Calculated properties

r2SCAN-D4//ωB97X-D3(BJ) predicts that the ionizing collision of an electron with a free GeBrI molecule producing GeBr + I⁺ + 2e (remark: not checked against measurements) has a thermodynamic energy threshold E_thr at 0 K of 13.18 eV. PBE0-D3(BJ)//ωB97X-D3(BJ) predicts that the gas-phase EI fragmentation SiHF3 + e⁻ → [SiHF2]⁺ + F + 2e⁻ (remark: not checked against measurements) has a thermodynamic energy threshold E_thr at 0 K of 15.23 eV. ωB97M-V//ωB97X-D3(BJ) gives the gas-phase electron-impact dissociative ionization e + Si2H6 → SiH3⁺ + SiH3 + 2e (remark: not checked against measurements) a thermodynamic energy threshold E_thr at 0 K of 11.26 eV. r2SCAN-D4//ωB97X-D3(BJ) predicts that the gas-phase dissociative ionization e⁻ + SiFI2 → SiI2⁺ + F + 2 e⁻ (remark: not checked against measurements) has a thermodynamic energy threshold E_thr at 0 K of 13.37 eV. PBE0-D3(BJ)//ωB97X-D3(BJ) predicts that gas-phase dissociative attachment (e + CH2NH2 → CH2 + NH2⁻) (parent molecule: aminomethyl radical) (remark: not checked against measurements) has a thermodynamic energy threshold E_thr at 0 K of 3.83 eV. PBE0-D3(BJ)//ωB97X-D3(BJ) gives the gas-phase dissociative electron attachment e⁻ + ZrCl2(OEt) → ZrCl2⁻ + OEt (remark: not checked against measurements; a structure keeps a stray imaginary mode) a thermodynamic energy threshold E_thr at 0 K of 3.81 eV. B2GP-PLYP-D3(BJ)//ωB97X-D3(BJ) predicts that the gas-phase dissociative ionization e⁻ + PH2(OH) → PH2⁺ + OH + 2 e⁻ (remark: not checked against measurements) has a thermodynamic energy threshold E_thr at 0 K of 13.50 eV. PBE0-D3(BJ)//ωB97X-D3(BJ) predicts that the ionizing electron–W(CO)(NH3) collision in the gas phase that yields the W(NH3) cation, a neutral CO fragment and 2 free electrons (remark: not checked against measurements) has a thermodynamic energy threshold E_thr at 0 K of 7.55 eV. r2SCAN-D4//ωB97X-D3(BJ) predicts that the gas-phase ion-pair formation e⁻ + (CH2SiCl2)2 → C2H3Cl4Si2⁺ (SMILES Cl[Si]1(Cl)[CH][Si](Cl)(Cl)C1) (rearranged) + H⁻ + e⁻ (parent molecule: 1,1,3,3-tetrachloro-1,3-disilacyclobutane) (remark: not checked against measurements) has a thermodynamic energy threshold E_thr at 0 K of 11.91 eV. B2GP-PLYP-D3(BJ)//ωB97X-D3(BJ) predicts that the gas-phase dissociative ionization e⁻ + MoOCl(NEtMe) → MoCl(NEtMe) + O⁺ + 2 e⁻ (remark: not checked against measurements; a ground state's spin is unsure) has a thermodynamic energy threshold E_thr at 0 K of 20.42 eV. r2SCAN-D4//ωB97X-D3(BJ) predicts that the gas-phase DEA reaction CCl3I + e⁻ → CCl3 + I⁻ (remark: not checked against measurements) has a thermodynamic energy threshold E_thr at 0 K of -1.59 eV. ωB97M-V//ωB97X-D3(BJ) gives the gas-phase EI fragmentation Nb(O)H3 + e⁻ → [NbH3]⁺ + O + 2e⁻ (remark: not checked against measurements; unsure, as CCSD(T) disagrees) a thermodynamic energy threshold E_thr at 0 K of 15.78 eV. r2SCAN-D4//ωB97X-D3(BJ) predicts that the gas-phase dissociative electron attachment e⁻ + SeCl(NEtMe) → SeCl⁻ + NEtMe (remark: not checked against measurements) has a thermodynamic energy threshold E_thr at 0 K of -0.16 eV. B2GP-PLYP-D3(BJ)//ωB97X-D3(BJ) predicts that the gas-phase dissociative electron attachment e⁻ + GaH3(thf) → GaH2(thf) + H⁻ (thf: tetrahydrofuran) (remark: not checked against measurements) has a thermodynamic energy threshold E_thr at 0 K of 2.98 eV. r2SCAN-D4//ωB97X-D3(BJ) gives the gas-phase EI fragmentation IrBr4 + e⁻ → [IrBr3]⁺ + Br + 2e⁻ (remark: not checked against measurements; a ground state's spin is unsure) a thermodynamic energy threshold E_thr at 0 K of 10.89 eV. ωB97M-V//ωB97X-D3(BJ) predicts that the gas-phase dissociative ionization e⁻ + SiH2(OMe) → SiH(OMe)⁺ + H + 2 e⁻ (remark: not checked against measurements) has a thermodynamic energy threshold E_thr at 0 K of 10.60 eV. r2SCAN-D4//ωB97X-D3(BJ) gives the gas-phase dissociative electron attachment e⁻ + APTES → Si(OEt)3 + NH2CH2CH2CH2⁻ (parent molecule: (3-aminopropyl)triethoxysilane) (remark: not checked against measurements) a thermodynamic energy threshold E_thr at 0 K of 3.62 eV. r2SCAN-D4//ωB97X-D3(BJ) gives the gas-phase dissociative ionization e⁻ + ZnCl(dmp) → Zn(dmp) + Cl⁺ + 2 e⁻ (dmp: 3-dimethylaminopropyl) (remark: not checked against measurements) a thermodynamic energy threshold E_thr at 0 K of 17.90 eV. B2GP-PLYP-D3(BJ)//ωB97X-D3(BJ) predicts that the gas-phase ion-pair formation e⁻ + AlH2(OMe) → AlH2⁺ + OCH3⁻ + e⁻ (remark: not checked against measurements) has a thermodynamic energy threshold E_thr at 0 K of 10.52 eV. ωB97M-V//ωB97X-D3(BJ) gives the gas-phase ion-pair formation e⁻ + W(CO)5(CNMe) → W(CO)5⁺ + CNMe⁻ (as loosely held pieces) + e⁻ (CNMe: methyl isocyanide) (remark: not checked against measurements; far from the other functionals) a thermodynamic energy threshold E_thr at 0 K of 10.24 eV. ωB97M-V//ωB97X-D3(BJ) gives the gas-phase dissociative electron attachment e⁻ + Se(vinyl) → Se⁻ + C2H3 (remark: not checked against measurements) a thermodynamic energy threshold E_thr at 0 K of 1.21 eV. PBE0-D3(BJ)//ωB97X-D3(BJ) gives the gas-phase dissociative ionization e⁻ + AlMe(SiMe3) → Al(SiMe3)⁺ + CH3 + 2 e⁻ (remark: not checked against measurements) a thermodynamic energy threshold E_thr at 0 K of 8.71 eV. PBE0-D3(BJ)//ωB97X-D3(BJ) gives O⁻ formation from gaseous Zr(O)H2 by electron-induced ion-pair dissociation, leaving ZrH2⁺ (remark: not checked against measurements) a thermodynamic energy threshold E_thr at 0 K of 13.34 eV. B2GP-PLYP-D3(BJ)//ωB97X-D3(BJ) predicts that the gas-phase ion-pair formation e⁻ + WO(OMe)2 → W(OMe)2⁺ + O⁻ + e⁻ (remark: not checked against measurements) has a thermodynamic energy threshold E_thr at 0 K of 12.70 eV.